DFT results

Ni4Mg3P4 (space group Immm, orthorhombic)
functional: r2SCAN meta-GGA
Fermi-level DOS projected onto Ni 3d orbitals (per eV per Ni atom): 0.61
Fermi-level DOS projected onto P 3p orbitals (per eV per P atom): 0.36

AgMgCa (space group Pnma, orthorhombic)
functional: r2SCAN meta-GGA
Fermi-level DOS projected onto Ca 3d orbitals (per eV per Ca atom): 0.53
Fermi-level DOS projected onto Ag 4d orbitals (per eV per Ag atom): 0.025

Sr3Au4P2 (space group C2/m)
functional: r2SCAN meta-GGA
Fermi-level DOS projected onto Sr 4d orbitals (per eV per Sr atom): 0.15
Fermi-level DOS projected onto Au 5d orbitals (per eV per Au atom): 0.048
Fermi-level DOS projected onto P 3p orbitals (per eV per P atom): 0.20

MnPd8Ga2 (space group C2/m)
functional: r2SCAN meta-GGA
Fermi-level DOS projected onto Mn 3d orbitals (per eV per Mn atom): 0.17
Fermi-level DOS projected onto Pd 4d orbitals (per eV per Pd atom): 0.30
Fermi-level DOS projected onto Ga 4s orbitals (per eV per Ga atom): 0.085
Fermi-level DOS projected onto Ga 4p orbitals (per eV per Ga atom): 0.31

Ni2S3 (space group R-3c, rhombohedral)
functional: r2SCAN meta-GGA
Fermi-level DOS projected onto Ni 3d orbitals (per eV per Ni atom): 0.42
Fermi-level DOS projected onto S 3p orbitals (per eV per S atom): 0.25

Sn2Ba (space group Fd-3m, cubic)
functional: r2SCAN meta-GGA
Fermi-level DOS projected onto Ba 5d orbitals (per eV per Ba atom): 0.33
Fermi-level DOS projected onto Sn 5s orbitals (per eV per Sn atom): 0.12
Fermi-level DOS projected onto Sn 5p orbitals (per eV per Sn atom): 0.46

GaPt2Ba (space group Pmmn, orthorhombic)
functional: r2SCAN meta-GGA
Fermi-level DOS projected onto Ba 5d orbitals (per eV per Ba atom): 0.20
Fermi-level DOS projected onto Pt 5d orbitals (per eV per Pt atom): 0.16
Fermi-level DOS projected onto Ga 4s orbitals (per eV per Ga atom): 0.061
Fermi-level DOS projected onto Ga 4p orbitals (per eV per Ga atom): 0.43

AgMgSb (space group Pnma, orthorhombic)
functional: r2SCAN meta-GGA
Fermi-level DOS projected onto Ag 4d orbitals (per eV per Ag atom): 0.017
Fermi-level DOS projected onto Sb 5s orbitals (per eV per Sb atom): 0.002
Fermi-level DOS projected onto Sb 5p orbitals (per eV per Sb atom): 0.13

InPt (space group C2/m, monoclinic)
functional: r2SCAN meta-GGA
Fermi-level DOS projected onto Pt 5d orbitals (per eV per Pt atom): 0.27
Fermi-level DOS projected onto In 5s orbitals (per eV per In atom): 0.060
Fermi-level DOS projected onto In 5p orbitals (per eV per In atom): 0.26

Zn2Ag3Ba (space group Cmcm, orthorhombic)
functional: r2SCAN meta-GGA
Fermi-level DOS projected onto Ba 5d orbitals (per eV per Ba atom): 0.86
Fermi-level DOS projected onto Ag 4d orbitals (per eV per Ag atom): 0.037
Fermi-level DOS projected onto Zn 3d orbitals (per eV per Zn atom): 0.007

RhPt12Zn3 (space group P4/mmm)
functional: r2SCAN meta-GGA
Fermi-level DOS projected onto Rh 4d orbitals (per eV per Rh atom): 1.22
Fermi-level DOS projected onto Pt 5d orbitals (per eV per Pt atom): 0.87
Fermi-level DOS projected onto Zn 3d orbitals (per eV per Zn atom): 0.011

SnMoHf2 (space group P4/mmm, tetragonal)
functional: r2SCAN meta-GGA
Fermi-level DOS projected onto Hf 5d orbitals (per eV per Hf atom): 0.50
Fermi-level DOS projected onto Mo 4d orbitals (per eV per Mo atom): 0.25
Fermi-level DOS projected onto Sn 5s orbitals (per eV per Sn atom): 0.021
Fermi-level DOS projected onto Sn 5p orbitals (per eV per Sn atom): 0.13